Simulation summary

According to DFT (r2SCAN), LuAg2 (space group P6/mmm) (on the lattice of LuIn2) has a calculated band gap of 0.00 eV.
At the TASK level, tetragonal Sc2RuAu (space group P42/mmc) shows a calculated band gap of 0.00 eV.
According to DFT (r2SCAN), orthorhombic ScNiO3 (space group Pnma) (collinear AFM, moments changing sign from one (010) plane to the next) has a calculated band gap of 0.31 eV.
At the DFT (PBEsol) level, orthorhombic ordered EuLaSb0.75As0.25 (space group Amm2) shows a calculated band gap of 0.00 eV.